Simulation summary

titanium (Ti) (P6$_3$/mmc), Be diffusion via vacancies, replacing titanium, with a titanium-site vacancy as its partner
functional: RPBE on r2SCAN geometries
remark: the same calculation in r2SCAN missed its lab check on differences between solutes
activation energy of diffusion with equilibrium vacancies: 3.01 eV
activation energy for diffusion with a frozen-in vacancy concentration: 0.92 eV

(10$\bar{1}$4) facet of MnCl$_2$, reaction Mn* + 2 Cl* + 2 N2H4(g) → Mn vacancy + MnCl2(N2H4)2(g) at a top Mn atom (originally bonded to 5 Cl), simulation cell with a 1.58 nm² cross-section parallel to the surface
functional: RPBE//r2SCAN+rVV10
remark: not checked against measurements
total reaction energy per atom removed: -0.41 eV

amorphous In-Ga-Zn-O (In:Ga:Zn = 1:3:6), O atom (bonded to 2 Ga and 1 Zn; 2.42 Å from the defect) at interstitial H (charge -1; as H on metal; nearest metals Zn at 1.7 Å, Ga at 1.9 Å, Ga at 2.8 Å, In at 2.8 Å and Zn at 2.9 Å)
functional: r2SCAN
remark: such values missed their lab check; a learned potential made the glass; usually not the lowest form at this charge
¹⁷O quadrupolar coupling constant C_Q: 3.76 MHz
quadrupolar asymmetry parameter η$_Q$: 0.17

amorphous In-Ga-Zn-O (In:Ga:Zn = 1:1:2), Zn atom (neighbours O at 1.94, 1.96 and 1.98 Å; nearest metal Zn at 2.64 Å; 1.86 Å from the defect) with the most spin in its sphere at an O vacancy with one H 2.1 Å away (charge 0; as H on metal; the missing O was bonded to 1 In, 1 Ga and 2 Zn; the metals nearest to the vacant site are Zn at 1.6 Å, Zn at 1.9 Å, In at 2.2 Å, Ga at 3.0 Å and Ga at 3.5 Å)
functional: LAK on r2SCAN geometries
remark: not checked against measurements; a learned potential made the glass; it may ionize in a larger cell; the isotropic part lacks core polarization; this form is never the stable one in HSE06
A$_{iso}$(⁶⁷Zn): 247 MHz
zinc-67 principal hyperfine parameter A of smallest magnitude: 235 MHz
⁶⁷Zn hyperfine tensor eigenvalue of second-largest magnitude: 236 MHz
largest-magnitude principal value of the ⁶⁷Zn hyperfine tensor: 269 MHz